Calculated properties

| Formula | Symmetry | System | Theory | Remark | Result |
|---|---|---|---|---|---|
| Ca3Zn | Pm-3m | - | DFT-LDA | - | density of states N(E) averaged over approximately EF ± 0.2 eV 1.328 states/eV per atom |
| Ni2PdPt | P4/mmm | - | r²SCAN+rVV10 | - | density of states N(E) averaged over approximately EF ± 0.2 eV 1.147 states/eV per atom; average band velocity magnitude at EF 3.261 10⁵ m/s; spin polarisation in the vicinity of the Fermi level -69.39 %; largest local spin magnetic moment μ_spin 0.912 μ_B |
| Ag2BaSi2 | I4/mmm | - | r2SCAN meta-GGA | - | density of states N(E) averaged over approximately EF ± 0.2 eV 0.351 states/eV per atom |
| full-Heusler AlCo2Mn | - | biaxially strained by -1.2% in the (111) plane | AM05 | - | density of states N(E) averaged over approximately EF ± 0.2 eV 0.522 states/eV per atom; average band velocity magnitude at EF 1.574 10⁵ m/s; spin polarisation in the vicinity of the Fermi level 84.87 %; largest local spin magnetic moment μ_spin 2.569 μ_B; strain energy Es 5.245 meV atom⁻¹; ⟨σ∥⟩ (tension positive) -6.184 GPa |
| Ge2Si3Sn5 | Imm2 | - | optB88-vdW | - | density of states N(E) averaged over approximately EF ± 0.2 eV 0.113 states/eV per atom |
| Ga2Ir2Y | I4/mmm | - | DFT (PBEsol) | - | density of states N(E) averaged over approximately EF ± 0.2 eV 0.473 states/eV per atom |
| MoN2Ti2V | Imm2 | -2% uniaxial strain parallel to [001] | optPBE-vdW | - | density of states N(E) averaged over approximately EF ± 0.2 eV 0.780 states/eV per atom; strain energy Es 2.767 meV atom⁻¹; uniaxial stress (tension positive) -3.495 GPa |
| CuGa2Zr | P4/mmm | at 1.5 GPa | r2SCAN meta-GGA | - | density of states N(E) averaged over approximately EF ± 0.2 eV 0.327 states/eV per atom; average band velocity magnitude at EF 6.415 10⁵ m/s |
| AuCoTe2 | P63/mmc | - | DFT-LDA | doubtful | density of states N(E) averaged over approximately EF ± 0.2 eV 0.547 states/eV per atom |
| Hf3N4Ti | P4/mmm | - | optB88-vdW | - | density of states N(E) averaged over approximately EF ± 0.2 eV 0.373 states/eV per atom |
| InPt3 | Cmmm | - | HSE06 hybrid DFT | - | density of states N(E) averaged over approximately EF ± 0.2 eV 0.351 states/eV per atom; average band velocity magnitude at EF 6.131 10⁵ m/s |
| MoTaZn4 | F-43m | at the lattice parameters of ZrMoZn4 | rMS-RPBEl | - | density of states N(E) averaged over approximately EF ± 0.2 eV 0.425 states/eV per atom |
| AsBaF | Cmcm | - | HSEsol+SOC | doubtful | density of states N(E) averaged over approximately EF ± 0.2 eV 0.154 states/eV per atom |
| PtTa7 | I4/mmm | - | HSE06 hybrid DFT | - | density of states N(E) averaged over approximately EF ± 0.2 eV 0.580 states/eV per atom |
| Cr5S4 | I4/m | at the lattice parameters of V5S4 | r²SCAN+rVV10 | doubtful | density of states N(E) averaged over approximately EF ± 0.2 eV 0.720 states/eV per atom; spin polarisation in the vicinity of the Fermi level 3.72 %; largest local spin magnetic moment μ_spin 2.635 μ_B |
| CuGa2Ru | P4/mmm | at the lattice parameters of RuIrGa2 | r2SCAN meta-GGA | - | density of states N(E) averaged over approximately EF ± 0.2 eV 0.431 states/eV per atom; average band velocity magnitude at EF 6.066 10⁵ m/s; Drude ħω_p (rms average over x, y and z) 6.102 eV; in-plane Drude plasma frequency 6.463 eV; ħω_p,c 5.307 eV; ρ0λ averaged over transport directions 9.624 10⁻¹⁶ Ω m² |